Relaxed structures from a DFT study of Ir on Ga's site in GaAs (F-43m)

They can include metastable forms and reference structures, such as a clean host or a free molecule. Learned potentials proposed many of the starting structures, and made any amorphous part.

A periodic cell (As128Ga127Ir, charge -1, net moment 1 μB), relaxed in HSE06:
256
Lattice="-11.3671 11.3671 11.3671 11.3671 -11.3671 11.3671 11.3671 11.3671 -11.3671" pbc="T T T"
As 10.012 12.615 -10.011
Ga 11.41 8.613 -8.541
Ga 8.52 11.377 -8.521
As 7.104 7.117 -7.104
As 12.791 7.131 -7.11
As 9.94 9.956 -7.092
As 7.092 12.788 -7.092
Ga 5.687 5.687 -5.687
Ga 11.372 5.704 -5.692
Ga 8.527 8.534 -5.68
Ga 5.673 11.37 -5.674
Ga 8.52 14.208 -5.683
As 7.106 4.265 -4.265
As 12.784 4.273 -4.267
As 4.256 7.091 -4.257
As 9.945 7.109 -4.259
As 7.096 9.945 -4.256
As 4.252 12.794 -4.253
As 9.942 12.787 -4.258
Ga 17.036 2.842 -2.843
Ga 2.839 5.654 -2.839
Ga 8.525 5.684 -2.843
Ga 14.207 5.683 -2.835
Ga 5.676 8.519 -2.839
Ga 11.366 8.529 -2.838
Ga 2.834 11.37 -2.834
Ga 8.517 11.371 -2.839
Ga 5.67 14.224 -2.836
Ga 2.82 17.105 -2.82
As 4.239 4.22 -1.412
As 9.947 4.263 -1.422
As 15.622 4.261 -1.417
As 1.417 7.078 -1.417
As 7.093 7.093 -1.419
As 12.787 7.107 -1.417
As 4.253 9.941 -1.419
As 9.939 9.947 -1.419
As 1.417 12.799 -1.417
As 7.093 12.795 -1.419
As 4.249 15.657 -1.42
As 1.405 18.553 -1.406
Ga 5.688 0.001 0.005
Ga 11.366 -0.001 0
Ga 2.799 2.743 -0.018
Ga 19.934 2.743 0.019
Ga 8.528 2.838 -0.002
Ga 14.205 2.838 0.003
Ga -0.001 5.636 0
Ga 5.665 5.658 -0.007
Ga 11.366 5.684 0
Ga 17.068 5.658 0.008
Ga 2.833 8.509 -0.004
Ga 8.515 8.521 -0.002
Ga -0.001 11.371 0
Ga 5.671 11.369 -0.002
Ga 2.833 14.231 0
Ga 8.518 14.212 0.001
Ga -0.001 17.107 0
Ir -0.001 22.53 -0.001
As 7.112 -1.42 1.427
As 12.786 -1.42 1.428
As 18.459 -1.411 1.426
As 4.283 1.417 1.441
As 9.948 1.42 1.425
As 15.624 1.42 1.424
As 1.414 4.205 1.415
As 18.494 4.22 1.413
As 7.11 4.261 1.418
As 12.786 4.263 1.422
As -1.418 7.078 1.417
As 4.25 7.083 1.415
As 9.945 7.107 1.418
As 1.409 9.937 1.41
As 7.092 9.943 1.416
As -1.418 12.799 1.418
As 4.251 12.797 1.414
As 9.941 12.788 1.419
As 1.415 15.66 1.416
As -1.407 18.553 1.406
As 1.509 -1.262 1.509
Ga 17.047 -2.833 2.84
Ga -0.019 2.743 2.8
Ga 5.697 2.843 2.844
Ga 11.366 2.845 2.848
Ga 17.05 2.84 2.846
Ga 2.826 5.646 2.827
Ga -2.84 5.654 2.84
Ga 8.525 5.683 2.836
Ga 14.208 5.684 2.843
Ga -0.005 8.509 2.834
Ga 5.668 8.514 2.829
Ga 11.366 8.529 2.839
Ga -2.835 11.37 2.835
Ga 2.819 11.37 2.82
Ga 8.516 11.365 2.836
Ga -0.001 14.231 2.834
Ga 5.676 14.217 2.835
Ga -2.821 17.105 2.821
Ga 2.843 17.072 2.844
Ga 5.7 -2.846 2.854
Ga 11.369 -2.847 2.852
Ga 8.53 -0.002 2.851
Ga 14.206 0.004 2.85
Ga 2.953 0.006 2.954
As -1.413 4.22 4.24
As 7.096 7.098 4.249
As 4.227 9.938 4.228
As -1.421 15.657 4.25
As 7.117 -4.269 4.271
As 12.786 -4.275 4.274
As 4.338 -1.439 4.339
As 9.951 -1.424 4.274
As 15.622 -1.422 4.271
As 1.44 1.417 4.284
As 7.117 1.423 4.276
As 12.786 1.428 4.274
As 4.263 4.254 4.264
As 9.948 4.272 4.268
As 15.627 4.265 4.266
As -4.258 7.092 4.257
As 1.414 7.083 4.25
As 12.788 7.109 4.259
As -1.419 9.941 4.254
As 9.94 9.947 4.254
As -4.254 12.794 4.253
As 1.413 12.798 4.251
As 7.091 12.791 4.25
As 4.259 15.638 4.26
Ga 5.634 11.368 5.635
Ga 5.687 -5.686 5.688
Ga 8.538 -2.853 5.699
Ga 2.853 -2.846 5.701
Ga 14.206 -2.848 5.691
Ga 0.004 0.001 5.689
Ga 5.731 0.001 5.732
Ga 11.369 0.002 5.695
Ga 2.843 2.843 5.698
Ga 8.532 2.849 5.691
Ga 14.203 2.857 5.697
Ga -5.688 5.687 5.688
Ga -0.008 5.658 5.666
Ga 5.678 5.681 5.679
Ga 11.361 5.703 5.692
Ga -2.84 8.519 5.677
Ga 2.828 8.514 5.669
Ga 8.513 8.521 5.667
Ga -5.675 11.37 5.674
Ga -0.003 11.369 5.672
Ga 11.362 11.368 5.679
Ga -2.837 14.224 5.671
Ga 2.834 14.217 5.677
As 7.027 9.928 7.028
As 4.27 -4.269 7.118
As 9.952 -4.284 7.117
As 1.426 -1.42 7.113
As 7.139 -1.429 7.14
As 12.785 -1.426 7.114
As 4.274 1.423 7.118
As 9.953 1.43 7.116
As -4.266 4.265 7.107
As 1.417 4.261 7.111
As 7.106 4.271 7.107
As 12.787 4.29 7.118
As -7.105 7.117 7.105
As -1.42 7.093 7.094
As 4.248 7.098 7.097
As 9.942 7.13 7.109
As -4.256 9.945 7.096
As 1.415 9.943 7.093
As -7.093 12.787 7.093
As -1.42 12.795 7.094
As 4.249 12.791 7.092
As 9.925 12.783 7.084
As 7.103 15.621 7.104
Ga 8.413 11.373 8.414
Ga 8.54 -5.721 8.541
Ga 5.698 -2.853 8.539
Ga 11.371 -2.858 8.534
Ga 2.85 -0.002 8.531
Ga 8.547 0.003 8.548
Ga -0.003 2.838 8.529
Ga 5.69 2.849 8.533
Ga 11.367 2.864 8.534
Ga -2.843 5.684 8.526
Ga 2.835 5.683 8.526
Ga 8.523 5.704 8.524
Ga -5.68 8.534 8.528
Ga -0.003 8.521 8.516
Ga 5.666 8.521 8.514
Ga 11.323 8.612 8.54
Ga -8.522 11.376 8.521
Ga -2.84 11.371 8.518
Ga 2.835 11.365 8.517
Ga -5.684 14.207 8.521
Ga 0 14.212 8.519
As 1.424 1.42 9.949
As -1.423 4.263 9.948
As 4.267 4.272 9.949
As -4.26 7.109 9.946
As 1.417 7.107 9.946
As 7.109 7.131 9.943
As -1.42 9.947 9.94
As 4.253 9.947 9.941
As -7.093 9.956 9.941
As 9.857 10.103 9.857
As -4.259 12.787 9.943
As 1.418 12.788 9.942
As 7.083 12.783 9.926
As 9.952 -7.162 9.953
As 7.116 -4.284 9.953
As 4.273 -1.424 9.952
As 9.956 -1.43 9.957
As 7.115 1.43 9.954
As 9.951 4.293 9.952
As -10.012 12.614 10.012
Ga 8.54 8.612 11.324
Ga 8.533 -2.858 11.372
Ga 2.85 -2.846 11.37
Ga -0.001 -0.001 11.367
Ga 5.694 0.002 11.369
Ga 2.847 2.845 11.367
Ga 8.533 2.864 11.368
Ga -5.692 5.703 11.373
Ga -0.001 5.684 11.367
Ga 5.691 5.703 11.362
Ga -2.839 8.529 11.367
Ga 2.838 8.529 11.367
Ga -8.541 8.612 11.411
Ga 5.678 11.368 11.363
As 4.273 -4.274 12.787
As 1.427 -1.42 12.786
As 7.113 -1.426 12.786
As 4.273 1.428 12.787
As -4.268 4.273 12.785
As 1.422 4.263 12.787
As 7.117 4.29 12.788
As -7.11 7.131 12.792
As -1.418 7.107 12.788
As 4.258 7.109 12.789
Ga 5.69 -2.848 14.207
Ga 2.849 0.004 14.207
Ga 0.002 2.838 14.206
Ga 5.696 2.857 14.204
Ga -2.836 5.683 14.208
Ga 2.842 5.684 14.209
As 4.27 -1.422 15.623
As 1.423 1.42 15.625
As -1.418 4.261 15.623
As 4.265 4.265 15.628
Ga 2.839 -2.834 17.047
Ga -2.844 2.842 17.037
Ga 2.845 2.84 17.051
Ga 0.007 5.657 17.069
As 1.426 -1.411 18.46
As 1.412 4.219 18.495
Ga 0.018 2.742 19.936

A periodic cell (As128Ga127Ir, charge -1, net moment 3 μB), relaxed in HSE06:
256
Lattice="-11.3671 11.3671 11.3671 11.3671 -11.3671 11.3671 11.3671 11.3671 -11.3671" pbc="T T T"
Ga 11.389 8.539 -8.539
Ga 8.539 11.39 -8.539
As 7.107 7.108 -7.108
As 12.789 7.101 -7.101
As 9.948 9.948 -7.116
As 7.1 12.79 -7.101
Ga 5.687 5.688 -5.688
Ga 11.371 5.683 -5.683
Ga 8.533 8.533 -5.693
Ga 5.682 11.372 -5.683
As 7.107 4.265 -4.265
As 12.788 4.26 -4.259
As 4.265 7.107 -4.265
As 9.947 7.106 -4.266
As 7.106 9.947 -4.266
As 4.259 12.789 -4.259
Ga 5.682 2.846 -2.845
Ga 11.367 2.84 -2.84
Ga 17.06 2.834 -2.834
Ga 2.845 5.682 -2.845
Ga 8.527 5.686 -2.845
Ga 14.211 5.681 -2.839
Ga 5.686 8.528 -2.845
Ga 11.369 8.526 -2.845
Ga 2.839 11.368 -2.84
Ga 8.526 11.369 -2.845
Ga 5.68 14.212 -2.839
Ga 2.833 17.06 -2.834
As 1.393 1.394 -1.393
As 7.099 1.421 -1.421
As 12.789 1.42 -1.419
As 18.483 1.419 -1.419
As 4.266 4.266 -1.422
As 9.945 4.263 -1.421
As 15.632 4.261 -1.419
As 1.42 7.1 -1.421
As 7.107 7.107 -1.422
As 12.788 7.104 -1.421
As 4.262 9.946 -1.421
As 9.947 9.947 -1.423
As 1.419 12.79 -1.419
As 7.104 12.788 -1.421
As 4.26 15.633 -1.419
As 1.418 18.483 -1.419
Ir -0.001 0 0
Ga 5.67 0 0
Ga 11.366 0 0
Ga 17.063 0 0
Ga 2.827 2.828 -0.022
Ga 8.521 2.841 -0.002
Ga 14.212 2.841 0.002
Ga -0.001 5.671 0
Ga 5.684 5.684 -0.005
Ga 11.367 5.684 0
Ga 2.84 8.521 -0.002
Ga 8.527 8.527 -0.001
Ga -0.001 11.367 0
Ga 5.683 11.367 0
Ga 2.84 14.213 0.002
Ga -0.001 17.064 0
As 1.393 -1.393 1.394
As 7.099 -1.421 1.421
As 12.789 -1.42 1.42
As 18.483 -1.419 1.419
As -1.394 1.394 1.394
As 4.25 1.419 1.419
As 9.944 1.42 1.42
As 15.634 1.421 1.421
As 1.418 4.251 1.419
As 7.101 4.261 1.42
As 12.788 4.263 1.421
As -1.421 7.1 1.421
As 4.26 7.101 1.42
As 9.945 7.104 1.422
As 1.419 9.944 1.42
As 7.104 9.946 1.422
As -1.42 12.79 1.42
As 4.262 12.788 1.421
As 1.42 15.634 1.421
As -1.419 18.484 1.419
Ga 5.682 -2.846 2.846
Ga 11.367 -2.84 2.84
Ga 17.06 -2.834 2.834
Ga 2.827 -0.022 2.828
Ga 8.521 -0.002 2.841
Ga 14.212 0.002 2.841
Ga -0.023 2.828 2.828
Ga 5.673 2.834 2.834
Ga 11.366 2.84 2.84
Ga 17.051 2.846 2.846
Ga -2.846 5.682 2.846
Ga 2.833 5.674 2.834
Ga 8.522 5.681 2.84
Ga 14.206 5.686 2.845
Ga -0.003 8.521 2.841
Ga 5.68 8.522 2.84
Ga 11.364 8.526 2.846
Ga -2.84 11.368 2.84
Ga 2.839 11.366 2.84
Ga 8.526 11.365 2.846
Ga 0.002 14.213 2.841
Ga 5.686 14.206 2.845
Ga -2.834 17.06 2.834
Ga 2.845 17.052 2.846
As 7.107 -4.265 4.265
As 12.788 -4.26 4.26
As 4.266 -1.423 4.266
As 9.945 -1.421 4.263
As 15.632 -1.42 4.261
As 1.418 1.419 4.251
As 7.101 1.42 4.261
As 12.788 1.421 4.263
As -1.423 4.266 4.266
As 4.259 4.259 4.259
As 9.945 4.26 4.26
As 15.626 4.265 4.265
As -4.266 7.107 4.265
As 1.419 7.101 4.261
As 7.101 7.102 4.26
As 12.786 7.106 4.266
As -1.422 9.946 4.263
As 4.259 9.945 4.26
As 9.946 9.946 4.268
As -4.26 12.789 4.26
As 1.421 12.789 4.263
As 7.106 12.787 4.266
As -1.42 15.633 4.261
As 4.265 15.627 4.265
Ga 5.687 -5.688 5.688
Ga 11.371 -5.683 5.683
Ga 2.845 -2.846 5.682
Ga 8.527 -2.845 5.687
Ga 14.211 -2.839 5.681
Ga -0.001 0 5.671
Ga 5.684 -0.005 5.685
Ga 11.366 0 5.684
Ga -2.846 2.846 5.682
Ga 2.833 2.834 5.674
Ga 8.522 2.839 5.681
Ga 14.206 2.845 5.687
Ga -5.688 5.688 5.688
Ga -0.005 5.684 5.685
Ga 5.679 5.679 5.679
Ga 11.362 5.683 5.683
Ga -2.845 8.528 5.687
Ga 2.839 8.522 5.681
Ga 8.521 8.521 5.685
Ga -5.683 11.372 5.683
Ga -0.001 11.367 5.684
Ga 5.682 11.362 5.683
Ga -2.84 14.212 5.681
Ga 2.844 14.206 5.687
As 7.107 -7.108 7.108
As 12.789 -7.101 7.101
As 4.265 -4.265 7.107
As 9.947 -4.266 7.106
As 1.42 -1.421 7.1
As 7.107 -1.422 7.108
As 12.788 -1.421 7.105
As -1.421 1.421 7.1
As 4.26 1.42 7.101
As 9.945 1.421 7.105
As -4.266 4.265 7.107
As 1.419 4.261 7.101
As 7.101 4.26 7.102
As 12.786 4.266 7.106
As -7.109 7.108 7.108
As -1.423 7.108 7.108
As 4.259 7.102 7.102
As 9.944 7.101 7.101
As -4.266 9.947 7.106
As 1.421 9.946 7.105
As 7.1 9.945 7.101
As -7.101 12.79 7.101
As -1.422 12.788 7.105
As 4.265 12.787 7.106
Ga 11.389 -8.539 8.54
Ga 8.533 -5.693 8.533
Ga 5.686 -2.845 8.528
Ga 11.369 -2.846 8.527
Ga 2.84 -0.002 8.522
Ga 8.527 -0.001 8.527
Ga -0.003 2.841 8.522
Ga 5.68 2.839 8.523
Ga 11.364 2.846 8.527
Ga -2.845 5.686 8.528
Ga 2.839 5.681 8.523
Ga 8.521 5.685 8.522
Ga -5.694 8.533 8.533
Ga -0.001 8.527 8.527
Ga 5.684 8.521 8.522
Ga 11.344 8.539 8.54
Ga 8.539 11.345 8.54
Ga -8.54 11.39 8.54
Ga -2.846 11.369 8.527
Ga 2.845 11.365 8.527
As 9.948 -7.116 9.948
As 7.106 -4.266 9.948
As 4.262 -1.421 9.946
As 9.947 -1.423 9.948
As 1.419 1.42 9.944
As 7.104 1.421 9.946
As -1.422 4.263 9.946
As 4.259 4.26 9.945
As 9.946 4.267 9.946
As -4.266 7.106 9.948
As 1.421 7.104 9.946
As 7.1 7.101 9.945
As -7.117 9.948 9.948
As -1.423 9.947 9.948
As 4.267 9.946 9.946
As 9.973 9.974 9.974
Ga 8.539 8.539 11.345
Ga 8.539 -8.539 11.39
Ga 5.682 -5.683 11.372
Ga 2.839 -2.84 11.368
Ga 8.526 -2.846 11.37
Ga -0.001 0 11.367
Ga 5.683 0 11.367
Ga -2.84 2.84 11.368
Ga 2.839 2.84 11.366
Ga 8.526 2.846 11.365
Ga -5.683 5.683 11.372
Ga -0.001 5.684 11.367
Ga 5.682 5.683 11.362
Ga -8.54 8.539 11.39
Ga -2.846 8.526 11.37
Ga 2.845 8.526 11.365
As 7.1 -7.101 12.79
As 4.259 -4.26 12.789
As 1.419 -1.42 12.79
As 7.104 -1.421 12.788
As -1.42 1.42 12.79
As 4.262 1.421 12.789
As -4.26 4.26 12.789
As 1.421 4.263 12.789
As 7.106 4.266 12.787
As -7.101 7.101 12.79
As -1.422 7.104 12.788
As 4.265 7.106 12.787
Ga 5.68 -2.839 14.212
Ga 2.84 0.002 14.213
Ga 0.002 2.841 14.213
Ga 5.686 2.845 14.207
Ga -2.84 5.681 14.212
Ga 2.844 5.686 14.207
As 4.26 -1.42 15.633
As 1.42 1.421 15.635
As -1.42 4.261 15.633
As 4.265 4.265 15.627
Ga 2.833 -2.834 17.06
Ga -0.001 0 17.064
Ga -2.834 2.834 17.06
Ga 2.845 2.846 17.052
As 1.418 -1.419 18.484
As -1.419 1.419 18.484

A periodic cell (As128Ga127Ir, charge +1, net moment 1 μB), relaxed in DD-r2SCAN (8.6% exact exchange):
256
Lattice="-11.3152 11.3152 11.3152 11.3152 -11.3152 11.3152 11.3152 11.3152 -11.3152" pbc="T T T"
Ga 11.306 8.504 -8.484
Ga 8.494 11.278 -8.494
As 7.068 7.072 -7.069
As 12.735 7.086 -7.078
As 9.903 9.9 -7.057
As 7.089 12.728 -7.09
Ga 5.653 5.654 -5.654
Ga 11.309 5.666 -5.662
Ga 5.665 11.308 -5.665
Ga 8.478 8.48 -5.647
As 4.25 12.73 -4.25
As 7.067 4.24 -4.24
As 12.727 4.251 -4.249
As 4.238 7.064 -4.238
As 9.898 7.071 -4.238
As 7.068 9.899 -4.239
Ga 5.656 2.822 -2.823
Ga 11.313 2.833 -2.833
Ga 16.955 2.838 -2.84
Ga 2.822 5.648 -2.822
Ga 8.482 5.653 -2.825
Ga 14.139 5.661 -2.828
Ga 5.651 8.481 -2.825
Ga 11.313 8.487 -2.824
Ga 2.832 11.315 -2.832
Ga 8.482 11.315 -2.824
Ga 5.657 14.146 -2.831
Ga 2.828 16.982 -2.829
As 7.078 1.413 -1.414
As 12.726 1.416 -1.417
As 4.225 4.219 -1.41
As 9.901 4.243 -1.414
As 15.552 4.244 -1.414
As 1.413 7.069 -1.413
As 7.062 7.063 -1.413
As 12.728 7.073 -1.412
As 4.241 9.9 -1.414
As 9.896 9.899 -1.412
As 1.416 12.731 -1.416
As 7.068 12.732 -1.414
As 4.24 15.564 -1.416
As 1.408 18.405 -1.408
As 1.345 1.346 -1.346
Ga 5.671 0.001 0.005
Ga 11.314 -0.001 0
Ga 2.822 2.804 0.034
Ga 8.491 2.828 0.001
Ga 14.138 2.828 0
Ga 19.807 2.805 -0.033
Ga 5.648 5.646 0.006
Ga 16.981 5.646 -0.006
Ga -0.001 5.655 0
Ga 11.314 5.658 0
Ga 2.826 8.486 0
Ga 8.48 8.482 0.001
Ga -0.001 11.317 0
Ga 5.653 11.316 -0.001
Ga 2.826 14.147 -0.002
Ga -0.001 16.978 0
Ir 0 22.551 0.001
As -1.347 1.346 1.346
As 7.079 -1.415 1.417
As 12.726 -1.416 1.419
As 1.438 -1.327 1.438
As 4.263 1.413 1.428
As 9.903 1.416 1.417
As 15.551 1.413 1.415
As 1.416 4.243 1.417
As 7.077 4.244 1.415
As 12.728 4.243 1.415
As 18.404 4.22 1.411
As -1.414 7.069 1.413
As 4.241 7.07 1.413
As 9.9 7.073 1.413
As 1.411 9.9 1.412
As 7.068 9.901 1.411
As -1.417 12.731 1.417
As 4.238 12.732 1.411
As 1.412 15.563 1.413
As -1.409 18.405 1.409
Ga 5.667 -2.827 2.832
Ga 11.313 -2.833 2.835
Ga 16.962 -2.835 2.837
Ga 8.492 0.001 2.833
Ga 14.139 0 2.832
Ga 0.033 2.804 2.823
Ga 5.674 2.838 2.841
Ga 11.316 2.833 2.834
Ga 16.973 2.822 2.823
Ga -2.823 5.648 2.822
Ga 2.835 5.66 2.836
Ga 8.49 5.661 2.829
Ga 14.147 5.653 2.825
Ga -0.001 8.486 2.827
Ga 5.656 8.487 2.826
Ga 11.316 8.487 2.824
Ga -2.833 11.315 2.832
Ga 2.821 11.318 2.822
Ga 8.482 11.316 2.823
Ga -0.003 14.147 2.827
Ga 5.651 14.149 2.822
Ga -2.83 16.982 2.829
Ga 2.826 16.975 2.826
Ga 2.887 0.024 2.887
As 7.075 -4.244 4.245
As 9.903 -1.414 4.247
As 15.553 -1.416 4.246
As 12.728 1.417 4.247
As -1.411 4.219 4.226
As 4.247 4.244 4.248
As 15.562 4.24 4.241
As 9.902 4.251 4.25
As -4.239 7.064 4.238
As 1.412 7.07 4.241
As 7.07 7.071 4.239
As 12.731 7.071 4.239
As -1.415 9.9 4.241
As 4.231 9.899 4.232
As 9.898 9.9 4.235
As 1.41 12.732 4.239
As 7.064 12.731 4.234
As -1.417 15.565 4.241
As 4.24 15.562 4.241
As 12.728 -4.252 4.252
As 4.272 -1.424 4.273
As 1.428 1.413 4.264
As 7.081 1.416 4.251
As -4.251 12.73 4.251
Ga 0.006 5.646 5.649
Ga 8.483 8.489 5.647
Ga 5.637 11.323 5.638
Ga 11.31 11.317 5.644
Ga 8.474 14.153 5.641
Ga 5.654 -5.654 5.654
Ga 2.831 -2.827 5.668
Ga 8.488 -2.828 5.659
Ga 14.14 -2.834 5.664
Ga 0.004 0.002 5.672
Ga 5.677 0.007 5.678
Ga 11.316 0.001 5.661
Ga -2.823 2.822 5.657
Ga 2.84 2.838 5.675
Ga 8.493 2.834 5.664
Ga 14.146 2.83 5.658
Ga -5.654 5.654 5.654
Ga 5.66 5.661 5.661
Ga 11.321 5.667 5.663
Ga -2.826 8.481 5.652
Ga 2.825 8.487 5.657
Ga -5.666 11.308 5.666
Ga -0.002 11.316 5.654
Ga -2.832 14.146 5.658
Ga 2.821 14.149 5.652
As 7.042 9.892 7.042
As 4.244 -4.244 7.076
As 9.902 -4.245 7.074
As 1.416 -1.415 7.08
As 7.083 -1.417 7.084
As 12.729 -1.415 7.074
As -1.415 1.413 7.078
As 4.25 1.416 7.082
As 9.904 1.417 7.076
As -4.241 4.24 7.068
As 1.414 4.244 7.078
As 7.074 4.247 7.075
As 12.731 4.249 7.075
As -7.07 7.072 7.069
As -1.414 7.063 7.063
As 4.238 7.071 7.071
As 9.894 7.087 7.079
As -4.239 9.899 7.069
As 1.411 9.901 7.069
As 12.726 9.9 7.058
As -7.091 12.728 7.09
As -1.414 12.732 7.068
As 4.233 12.731 7.065
As 9.886 12.729 7.051
As 7.067 15.559 7.068
Ga 8.427 11.339 8.428
Ga 8.479 -5.655 8.48
Ga 5.658 -2.828 8.489
Ga 11.315 -2.829 8.488
Ga 2.832 0.001 8.493
Ga 8.493 0.003 8.494
Ga 0 2.828 8.492
Ga 5.663 2.834 8.494
Ga 11.317 2.832 8.488
Ga -2.826 5.653 8.483
Ga 2.828 5.661 8.49
Ga 8.488 5.66 8.489
Ga -5.648 8.48 8.479
Ga 0 8.482 8.481
Ga 5.647 8.489 8.483
Ga 11.323 8.505 8.484
Ga -8.495 11.278 8.494
Ga -2.825 11.315 8.483
Ga 2.822 11.316 8.483
As 9.897 -7.072 9.898
As 7.073 -4.245 9.903
As 4.246 -1.414 9.904
As 9.903 -1.415 9.904
As 1.417 1.416 9.904
As 7.075 1.417 9.905
As -1.415 4.243 9.902
As 9.902 4.248 9.903
As 4.249 4.251 9.903
As -4.239 7.071 9.899
As 1.412 7.073 9.901
As 7.078 7.087 9.895
As -7.058 9.9 9.904
As -1.413 9.899 9.897
As 4.234 9.9 9.899
As 9.877 9.99 9.878
As 7.051 12.729 9.887
Ga 2.834 -2.833 11.314
Ga 8.488 -2.829 11.316
Ga -0.001 -0.001 11.315
Ga 5.66 0.001 11.316
Ga -2.834 2.833 11.314
Ga 2.833 2.833 11.317
Ga 8.487 2.832 11.318
Ga -5.663 5.666 11.309
Ga -0.001 5.658 11.315
Ga 5.662 5.667 11.321
Ga -8.484 8.504 11.307
Ga -2.825 8.487 11.313
Ga 2.823 8.487 11.317
Ga 8.484 8.505 11.324
Ga 5.643 11.317 11.311
As 4.252 -4.252 12.728
As 1.418 -1.416 12.727
As 7.073 -1.415 12.73
As -1.418 1.416 12.727
As 4.246 1.417 12.729
As 1.414 4.243 12.729
As 7.074 4.249 12.732
As -4.25 4.251 12.728
As -7.079 7.086 12.736
As -1.413 7.073 12.729
As 4.238 7.071 12.732
As 7.057 9.9 12.727
Ga 5.663 -2.834 14.14
Ga 2.831 0 14.139
Ga -0.001 2.828 14.139
Ga 5.657 2.83 14.146
Ga -2.829 5.661 14.14
Ga 2.825 5.653 14.148
As 4.245 -1.416 15.554
As 1.414 1.413 15.552
As -1.415 4.244 15.552
As 4.24 4.24 15.563
Ga 2.836 -2.835 16.962
Ga 2.822 2.822 16.974
Ga -0.007 5.646 16.982
As 1.41 4.22 18.404
Ga -0.034 2.805 19.808
